## Mg2Pd3Sn (space group #166)
r²SCAN results
calculated bandgap: 0.00 eV

## Tl4HgCl4 (space group #87)
r2SCAN+rVV10 results
calculated bandgap: 2.25 eV

## CoTiTeO6 (space group #163)
HSE results
calculated bandgap: 3.46 eV

## BaNiCuZn (space group #160)
r²SCAN results
calculated bandgap: 0.00 eV

## Mn2VAl (space group #225)
r²SCAN results
calculated bandgap: 0.00 eV

## Ba3Al2N4 (space group Pnna)
HSE results
calculated bandgap: 2.59 eV

## BaAu2Sn (space group #166)
HSE results
calculated bandgap: 0.00 eV

## Ba3NS (space group #15)
HSE results
calculated bandgap: 0.17 eV

## Ca5RhAu4 (space group #123)
r²SCAN results
calculated bandgap: 0.00 eV

## Y2Pt4CuGe3 (space group #115)
r²SCAN results
calculated bandgap: 0.00 eV

## BaBiAuTe3 (space group P21/m)
HSE results
calculated bandgap: 0.95 eV

## SrNiSi (space group #62)
HSE results
calculated bandgap: 0.00 eV

## CsAgLaCl5 (space group #15)
HSE results
calculated bandgap: 4.88 eV

## SrHoSi4N7 (space group #186)
r²SCAN results
remark: 4f levels left out
calculated bandgap: 3.48 eV

## Sr9H14O2 (space group #147)
r²SCAN results
calculated bandgap: 3.16 eV

## RbNa2Si17 (space group #227)
HSE results
calculated bandgap: 0.00 eV

## YTiS3 (space group #62)
HSE results
calculated bandgap: 1.17 eV

## Cs3TeF (space group #221)
HSE results
calculated bandgap: 3.16 eV

## Ca2SiF8 (space group #12)
HSE results
calculated bandgap: 9.57 eV

## CuHgPtO4 (space group #74)
r2SCAN+U results
calculated bandgap: 0.83 eV

## RbOsOCl4 (space group #12)
HSE results
calculated bandgap: 1.50 eV

## Bi2SnSe4 (space group R-3m)
GW (G₀W₀@r2SCAN) results
calculated bandgap: 0.78 eV

## orthorhombic LuGaO3
HSE results
calculated bandgap: 5.74 eV

## C10H10N6O (space group #15)
HSE results
calculated bandgap: 4.34 eV